Relaxed structures from a DFT study of Si on Al's site at the Sb core of the 30° Shockley partial in AlSb (F-43m)

They can include metastable forms and reference structures, such as a clean host or a free molecule. Learned potentials proposed many of the starting structures, and made any amorphous part.

The defect in the dipole's cell (Al287Sb288Si, net moment 1 μB), relaxed in r2SCAN:
576
Lattice="23.3494 -21.4254 1.0394 22.1577 21.4254 -0.9375 0 0 17.4789" pbc="T T T"
Sb 13.616 10.245 -0.402
Al 16.158 11.129 -0.265
Al 31.297 11.136 -0.33
Sb 18.734 6.684 -0.214
Sb 26.314 6.669 -0.18
Al 21.264 7.565 -0.178
Al 28.828 7.554 -0.24
Sb 21.238 10.24 -0.192
Sb 28.794 10.228 -0.242
Al 23.763 11.127 -0.186
Sb 16.188 13.811 -0.236
Al 18.727 14.698 -0.157
Al 26.289 14.698 -0.177
Al 18.801 4.011 -0.143
Al 26.388 3.996 -0.121
Sb 23.77 13.804 -0.147
Sb 18.798 17.374 -0.063
Sb 26.344 17.374 -0.106
Al 24.005 0.434 0.036
Al 16.538 0.453 0.043
Al 21.336 18.283 -0.036
Sb 14.061 -0.453 0.099
Al 14.122 -3.122 0.261
Al 29.273 -3.12 0.251
Sb 31.916 -7.564 0.419
Sb 34.468 -3.911 0.414
Al 11.667 -6.833 0.476
Al 34.448 -6.615 0.522
Sb 11.658 -4.174 0.465
Sb 9.136 -7.63 0.652
Al 6.691 -3.107 0.804
Al 37.029 -3.067 0.909
Sb 6.758 -0.431 0.977
Al 4.288 0.476 1.046
Sb 44.895 -0.462 1.169
Al 42.397 0.447 1.234
Sb 4.618 3.137 1.32
Sb 37.194 -0.406 1.366
Al 7.193 3.987 1.393
Sb 7.247 6.673 1.49
Al 37.58 4.078 1.616
Sb 37.623 6.741 1.656
Al 9.796 7.54 1.695
Sb 12.439 3.067 1.831
Sb 35.074 3.258 1.807
Al 32.589 7.618 1.802
Sb 32.571 10.281 1.831
Al 12.348 11.169 1.758
Sb 14.914 6.679 1.866
Sb 30.097 6.679 1.936
Sb 17.435 10.245 1.933
Al 14.965 3.999 1.951
Al 30.162 4.001 2.002
Sb 22.529 6.67 2.014
Al 17.45 7.567 1.957
Al 25.05 7.554 2.005
Sb 25.016 10.228 1.995
Al 19.969 11.13 1.99
Al 27.533 11.112 1.953
Sb 19.986 13.807 2.03
Sb 27.523 13.783 1.992
Al 22.515 14.701 2.048
Sb 32.744 -0.455 2.117
Sb 20.077 3.113 2.064
Sb 27.656 3.106 2.067
Al 22.6 3.997 2.078
Sb 22.579 17.377 2.137
Al 25.106 18.288 2.112
Sb 10.378 -0.638 2.219
Sb 25.306 -0.46 2.215
Al 20.235 0.444 2.233
Al 27.816 0.433 2.178
Sb 17.726 -0.448 2.277
Al 12.764 0.432 2.262
Sb 20.402 -18.298 2.396
Al 22.922 -17.392 2.359
Sb 22.995 -14.716 2.441
Al 22.993 -6.689 2.445
Sb 22.929 -4.016 2.371
Al 17.854 -3.119 2.387
Al 25.452 -3.131 2.377
Al 17.975 -13.805 2.504
Al 25.523 -13.824 2.452
Sb 17.98 -11.134 2.531
Sb 25.55 -11.147 2.481
Al 28.084 -10.264 2.529
Al 20.497 -10.248 2.481
Sb 20.473 -7.575 2.462
Sb 28.076 -7.585 2.498
Al 15.418 -6.696 2.537
Sb 15.34 -4.022 2.471
Sb 30.567 -4.013 2.478
Al 33.094 -3.079 2.53
Al 30.609 -6.691 2.579
Al 35.056 0.719 2.615
Sb 33.171 -11.186 2.686
Al 12.931 -10.27 2.661
Sb 12.912 -7.598 2.689
Sb 35.72 -7.558 2.738
Al 10.375 -3.22 2.67
Al 7.872 -6.756 2.855
Sb 7.887 -4.097 2.934
Al 38.27 -6.702 2.978
Sb 38.329 -4.023 3.069
Al 8.164 0.455 3.138
Al 40.892 -3.144 3.169
Sb 3.087 -0.456 3.235
Al 0.592 0.457 3.297
Sb 41.15 -0.474 3.399
Al 38.653 0.398 3.503
Sb 8.491 3.095 3.588
Sb 38.804 3.1 3.75
Al 11.072 3.91 3.942
Sb 11.077 6.615 3.915
Al 36.366 7.619 3.855
Al 33.871 4.178 4.003
Sb 33.831 6.818 3.994
Al 13.611 7.553 4.026
Sb 13.616 10.248 3.969
Al 31.31 11.134 4.038
Al 28.835 7.563 4.127
Sb 28.799 10.235 4.126
Al 16.156 11.136 4.107
Sb 16.179 13.82 4.138
Sb 16.261 3.11 4.174
Sb 31.428 3.106 4.173
Al 18.794 4 4.231
Al 26.389 3.994 4.245
Sb 18.728 6.675 4.157
Sb 26.321 6.669 4.186
Al 21.258 7.559 4.193
Sb 21.234 10.235 4.177
Al 23.759 11.124 4.184
Sb 23.768 13.801 4.223
Al 18.72 14.7 4.217
Al 26.287 14.696 4.193
Al 31.523 0.409 4.326
Sb 23.877 3.106 4.271
Sb 18.781 17.376 4.317
Sb 26.337 17.374 4.278
Al 21.319 18.282 4.336
Sb 21.536 -0.455 4.407
Sb 29.023 -0.463 4.407
Al 16.424 0.446 4.443
Al 24.041 0.435 4.39
Sb 24.169 -18.291 4.538
Al 21.651 -3.126 4.542
Sb 13.905 -0.466 4.544
Al 19.147 -17.4 4.597
Al 26.707 -17.387 4.551
Sb 26.785 -14.711 4.639
Al 21.734 -13.823 4.633
Sb 24.261 -7.581 4.639
Al 19.207 -6.688 4.645
Sb 19.135 -4.017 4.569
Sb 26.732 -4.026 4.585
Al 29.258 -3.125 4.627
Sb 19.216 -14.72 4.672
Al 29.328 -13.833 4.704
Sb 21.753 -11.146 4.663
Sb 29.364 -11.148 4.725
Al 16.719 -10.25 4.723
Al 24.278 -10.257 4.661
Sb 16.693 -7.58 4.708
Al 26.791 -6.7 4.668
Al 14.096 -3.133 4.67
Sb 14.21 -11.146 4.816
Al 31.905 -10.256 4.845
Sb 31.921 -7.561 4.787
Sb 34.487 -3.909 4.779
Al 11.635 -6.71 4.885
Al 34.455 -6.615 4.888
Sb 11.603 -4.029 4.896
Sb 9.136 -7.625 5.016
Al 6.697 -3.149 5.158
Al 35.115 0.715 5.23
Al 37.071 -3.101 5.259
Sb 6.902 -0.469 5.311
Al 4.399 0.462 5.406
Sb 44.824 -0.461 5.561
Al 42.325 0.449 5.638
Sb 37.43 -0.475 5.715
Sb 4.631 3.134 5.688
Al 7.189 4.013 5.757
Sb 7.247 6.693 5.859
Al 37.606 4.084 5.952
Sb 37.629 6.747 6.019
Sb 35.118 3.233 6.131
Al 9.798 7.549 6.061
Al 12.348 11.174 6.128
Sb 12.4 3.046 6.211
Sb 14.901 6.662 6.238
Al 32.582 7.625 6.206
Sb 32.569 10.282 6.214
Al 14.946 3.977 6.324
Al 30.15 4.004 6.339
Sb 30.09 6.68 6.306
Al 17.441 7.556 6.326
Sb 17.43 10.236 6.3
Al 27.532 11.107 6.322
Sb 20.088 3.114 6.43
Sb 27.647 3.105 6.437
Al 22.608 3.998 6.446
Sb 22.532 6.67 6.382
Al 25.053 7.553 6.371
Sb 25.015 10.226 6.364
Al 19.964 11.122 6.359
Sb 19.984 13.799 6.396
Sb 27.519 13.777 6.364
Al 22.511 14.695 6.415
Sb 32.962 -0.394 6.469
Sb 22.567 17.372 6.503
Al 25.086 18.287 6.477
Sb 17.777 -0.457 6.589
Sb 25.275 -0.465 6.603
Al 20.272 0.446 6.572
Al 27.774 0.432 6.578
Al 22.91 -17.39 6.732
Sb 22.919 -4.018 6.743
Al 25.443 -3.135 6.749
Sb 20.386 -18.297 6.769
Sb 22.989 -14.713 6.811
Al 25.518 -13.817 6.822
Sb 25.551 -11.14 6.85
Sb 20.468 -7.575 6.834
Al 22.989 -6.691 6.817
Sb 15.382 -4.04 6.833
Sb 30.593 -3.991 6.841
Al 17.882 -3.128 6.753
Al 12.661 0.421 6.769
Al 17.98 -13.802 6.87
Sb 17.979 -11.131 6.901
Al 28.086 -10.256 6.899
Al 20.496 -10.247 6.852
Sb 28.086 -7.575 6.866
Al 15.431 -6.712 6.9
Al 30.622 -6.674 6.946
Al 33.125 -3.044 6.887
Al 12.939 -10.298 7.013
Sb 12.932 -7.639 7.012
Sb 33.171 -11.179 7.055
Sb 35.717 -7.554 7.111
Al 7.87 -6.769 7.222
Al 10.379 -3.28 7.194
Sb 7.87 -4.109 7.318
Al 38.264 -6.697 7.36
Sb 38.313 -4.015 7.467
Al 40.874 -3.134 7.552
Sb 3.096 -0.454 7.555
Al 0.607 0.461 7.63
Al 7.992 0.486 7.583
Sb 10.367 -0.661 7.797
Sb 41.056 -0.456 7.819
Al 38.552 0.475 7.961
Sb 8.462 3.115 7.962
Sb 38.786 3.151 8.132
Al 36.366 7.61 8.227
Al 11.058 3.926 8.319
Al 33.87 4.052 8.345
Sb 11.068 6.626 8.286
Sb 13.616 10.249 8.337
Sb 33.856 6.724 8.352
Al 13.608 7.555 8.395
Al 31.297 11.134 8.408
Sb 16.281 3.113 8.537
Sb 31.393 3.131 8.532
Sb 18.734 6.683 8.524
Al 28.828 7.55 8.5
Sb 21.234 10.237 8.548
Sb 28.793 10.223 8.496
Al 16.158 11.131 8.475
Sb 16.187 13.812 8.505
Al 31.608 0.468 8.613
Sb 23.876 3.104 8.644
Al 18.806 4.011 8.595
Al 26.389 3.994 8.618
Sb 26.313 6.667 8.559
Al 21.264 7.563 8.561
Al 23.758 11.122 8.553
Sb 23.759 13.798 8.594
Al 18.726 14.697 8.584
Al 26.276 14.689 8.559
Sb 26.303 17.364 8.646
Sb 29.1 -0.454 8.742
Sb 18.795 17.373 8.679
Al 21.333 18.282 8.709
Sb 14.12 -0.489 8.84
Sb 21.506 -0.455 8.789
Al 24.013 0.432 8.774
Al 16.577 0.456 8.773
Sb 24.17 -18.288 8.902
Al 26.707 -17.384 8.914
Al 21.648 -3.126 8.919
Al 19.146 -17.393 8.974
Sb 19.214 -14.714 9.043
Sb 26.785 -14.709 9.004
Al 21.733 -13.821 9.005
Sb 21.756 -11.144 9.033
Al 24.281 -10.254 9.033
Sb 24.267 -7.578 9.008
Al 19.201 -6.691 9.02
Al 26.797 -6.694 9.036
Sb 19.133 -4.018 8.953
Sb 26.742 -4.018 8.95
Al 14.143 -3.167 9.03
Al 29.272 -3.121 8.989
Al 29.327 -13.83 9.077
Sb 29.363 -11.147 9.097
Al 16.712 -10.258 9.097
Sb 16.687 -7.586 9.085
Sb 14.197 -11.145 9.196
Al 31.903 -10.256 9.216
Sb 31.916 -7.56 9.159
Al 11.686 -6.865 9.239
Sb 34.469 -3.909 9.153
Al 34.449 -6.613 9.261
Sb 11.712 -4.234 9.265
Sb 9.14 -7.636 9.38
Al 6.645 -3.146 9.511
Al 37.031 -3.066 9.648
Sb 6.696 -0.457 9.698
Al 4.246 0.487 9.794
Sb 44.881 -0.463 9.913
Al 42.387 0.449 9.975
Sb 37.197 -0.405 10.105
Sb 4.609 3.144 10.063
Al 7.179 4.012 10.141
Sb 7.24 6.691 10.237
Al 37.581 4.077 10.355
Sb 37.623 6.739 10.395
Al 9.793 7.547 10.438
Sb 35.074 3.257 10.547
Al 32.59 7.612 10.542
Al 12.348 11.171 10.498
Sb 12.446 3.079 10.557
Sb 14.917 6.683 10.604
Sb 32.572 10.273 10.567
Sb 10.44 -0.657 10.742
Al 14.976 4.005 10.686
Al 30.162 3.999 10.742
Sb 30.097 6.676 10.676
Al 17.453 7.569 10.696
Al 25.052 7.555 10.744
Sb 17.435 10.247 10.673
Sb 25.017 10.228 10.734
Al 19.969 11.13 10.731
Al 27.534 11.111 10.689
Sb 27.525 13.783 10.725
Sb 20.082 3.114 10.802
Sb 27.656 3.105 10.807
Al 22.604 3.998 10.817
Sb 22.531 6.671 10.754
Sb 19.985 13.807 10.771
Al 22.512 14.699 10.79
Sb 32.743 -0.455 10.857
Al 27.817 0.432 10.919
Sb 22.573 17.374 10.887
Al 25.098 18.284 10.864
Sb 17.756 -0.454 11.006
Sb 25.307 -0.461 10.957
Al 20.257 0.446 10.969
Al 12.833 0.451 10.953
Sb 20.399 -18.296 11.136
Al 22.918 -17.389 11.101
Sb 22.932 -4.016 11.11
Al 17.877 -3.125 11.139
Al 25.454 -3.131 11.117
Sb 22.992 -14.713 11.181
Al 17.975 -13.807 11.244
Al 25.52 -13.822 11.194
Sb 25.548 -11.145 11.221
Al 20.498 -10.25 11.221
Sb 20.475 -7.577 11.202
Sb 28.075 -7.584 11.239
Al 22.995 -6.689 11.185
Sb 15.37 -4.04 11.233
Sb 30.567 -4.013 11.217
Sb 17.981 -11.136 11.27
Al 28.082 -10.262 11.272
Al 15.43 -6.713 11.282
Al 30.609 -6.69 11.319
Al 33.094 -3.078 11.269
Sb 33.169 -11.181 11.427
Al 12.94 -10.296 11.412
Sb 12.93 -7.63 11.443
Al 10.385 -3.262 11.369
Al 35.057 0.718 11.356
Sb 35.72 -7.556 11.479
Al 7.877 -6.762 11.576
Sb 7.886 -4.098 11.642
Al 38.269 -6.701 11.719
Sb 38.328 -4.022 11.81
Al 8.166 0.459 11.761
Al 40.891 -3.144 11.911
Sb 3.063 -0.459 11.978
Al 0.574 0.46 12.041
Sb 41.148 -0.474 12.143
Al 38.652 0.398 12.245
Sb 8.506 3.084 12.307
Sb 38.803 3.1 12.49
Al 36.369 7.608 12.6
Al 11.085 3.91 12.68
Al 33.871 4.176 12.743
Sb 11.079 6.614 12.651
Sb 33.831 6.816 12.734
Sb 13.617 10.248 12.709
Al 13.614 7.552 12.765
Al 16.156 11.136 12.847
Al 31.311 11.123 12.774
Sb 16.266 3.114 12.911
Sb 31.428 3.105 12.914
Sb 18.731 6.678 12.896
Sb 26.321 6.67 12.926
Al 21.261 7.562 12.932
Al 28.835 7.563 12.866
Sb 21.238 10.238 12.917
Sb 28.799 10.236 12.864
Al 23.763 11.127 12.923
Sb 16.179 13.82 12.879
Al 26.296 14.698 12.927
Sb 23.878 3.107 13.011
Al 18.799 4.004 12.969
Al 26.389 3.995 12.986
Sb 23.775 13.805 12.962
Al 18.719 14.7 12.959
Sb 26.365 17.376 13.022
Sb 29.023 -0.463 13.149
Al 24.042 0.436 13.133
Al 31.523 0.408 13.067
Sb 18.779 17.376 13.06
Al 21.316 18.282 13.082
Sb 13.944 -0.471 13.224
Sb 21.537 -0.453 13.153
Al 16.456 0.451 13.157
Sb 24.165 -18.289 13.279
Al 19.145 -17.4 13.338
Al 26.704 -17.385 13.296
Sb 19.153 -4.019 13.319
Sb 26.732 -4.025 13.326
Al 21.664 -3.124 13.286
Sb 19.215 -14.72 13.413
Sb 26.783 -14.71 13.381
Al 21.733 -13.823 13.375
Sb 21.753 -11.146 13.404
Al 24.278 -10.256 13.403
Sb 24.262 -7.581 13.38
Al 19.215 -6.691 13.389
Al 26.791 -6.699 13.409
Al 14.113 -3.132 13.416
Al 29.259 -3.125 13.368
Al 29.326 -13.834 13.457
Sb 29.364 -11.149 13.471
Al 16.724 -10.257 13.467
Sb 16.703 -7.587 13.455
Sb 31.92 -7.56 13.528
Sb 34.486 -3.909 13.519
Sb 14.218 -11.16 13.567
Al 31.904 -10.256 13.588
Al 11.635 -6.742 13.623
Al 34.454 -6.615 13.628
Sb 11.588 -4.037 13.648
Sb 9.134 -7.633 13.742
Al 6.725 -3.132 13.86
Al 37.069 -3.101 13.999
Sb 6.936 -0.459 13.98
Al 35.115 0.716 13.971
Al 4.417 0.459 14.115
Sb 44.821 -0.461 14.309
Al 42.323 0.449 14.382
Sb 4.642 3.128 14.423
Sb 37.429 -0.475 14.456
Al 7.21 3.979 14.502
Sb 7.255 6.667 14.599
Al 37.607 4.08 14.694
Sb 37.631 6.743 14.764
Al 9.801 7.54 14.803
Sb 12.405 3.031 14.942
Sb 35.118 3.233 14.872
Al 32.582 7.625 14.946
Al 12.347 11.171 14.868
Sb 14.903 6.659 14.977
Sb 30.091 6.681 15.046
Sb 17.432 10.236 15.04
Sb 32.569 10.284 14.955
Al 14.947 3.973 15.065
Al 30.151 4.005 15.079
Sb 22.536 6.676 15.122
Al 17.442 7.556 15.065
Al 25.058 7.561 15.111
Sb 25.025 10.237 15.103
Al 19.967 11.124 15.099
Al 27.545 11.122 15.062
Sb 19.989 13.801 15.136
Sb 27.539 13.802 15.101
Sb 32.962 -0.395 15.21
Sb 20.087 3.117 15.171
Sb 27.647 3.106 15.177
Al 22.609 4.001 15.186
Al 22.517 14.698 15.155
Sb 22.581 17.374 15.242
Al 25.104 18.291 15.216
Sb 25.274 -0.464 15.347
Sb 17.759 -0.45 15.335
Al 20.261 0.448 15.315
Al 27.774 0.433 15.319
Al 12.674 0.389 15.408
Sb 20.386 -18.297 15.51
Al 22.909 -17.39 15.474
Sb 22.925 -4.017 15.488
Al 17.888 -3.12 15.491
Al 25.447 -3.133 15.491
Sb 22.989 -14.714 15.553
Al 17.981 -13.804 15.612
Al 25.517 -13.817 15.565
Sb 17.982 -11.133 15.645
Sb 25.551 -11.14 15.591
Al 28.086 -10.255 15.642
Al 20.498 -10.248 15.595
Sb 20.472 -7.575 15.578
Sb 28.086 -7.575 15.608
Al 15.435 -6.709 15.64
Al 22.992 -6.69 15.559
Sb 15.386 -4.035 15.576
Sb 30.592 -3.991 15.582
Al 33.125 -3.044 15.627
Al 30.621 -6.674 15.687
Sb 33.172 -11.186 15.795
Al 12.94 -10.301 15.754
Sb 12.935 -7.637 15.754
Sb 35.715 -7.556 15.851
Si 10.386 -3.238 15.88
Al 7.905 -6.769 15.956
Sb 7.927 -4.08 16.041
Al 38.263 -6.698 16.1
Sb 38.31 -4.016 16.207
Al 40.87 -3.134 16.293
Sb 3.128 -0.452 16.282
Al 8.047 0.419 16.277
Sb 10.43 -0.715 16.36
Al 0.629 0.458 16.365
Sb 41.056 -0.457 16.562
Al 38.551 0.474 16.703
Sb 8.493 3.061 16.697
Sb 38.787 3.149 16.875
Sb 11.073 6.611 17.023
Al 36.365 7.612 16.967
Al 11.073 3.907 17.062
Al 33.869 4.054 17.085
Sb 33.856 6.727 17.093
Al 13.609 7.55 17.135
Sb 16.276 3.113 17.281
Sb 31.393 3.132 17.271
Al 31.609 0.469 17.353
Sb 23.874 3.105 17.384
Sb 21.494 -0.453 17.532
Sb 29.101 -0.453 17.482
Sb 24.178 -18.29 17.639
Al 19.147 -17.394 17.716
Al 26.716 -17.391 17.652
Sb 26.789 -14.714 17.742
Al 21.734 -13.822 17.746
Sb 24.268 -7.578 17.749
Sb 19.131 -4.013 17.692
Sb 26.743 -4.017 17.692
Al 21.647 -3.123 17.658
Sb 19.215 -14.715 17.785
Al 29.333 -13.842 17.814
Sb 29.365 -11.155 17.835
Sb 21.757 -11.144 17.774
Al 16.712 -10.254 17.837
Al 24.281 -10.254 17.773
Sb 16.685 -7.581 17.828
Al 19.2 -6.687 17.759
Al 26.797 -6.693 17.776
Sb 14.196 -11.142 17.938
Al 31.904 -10.26 17.954
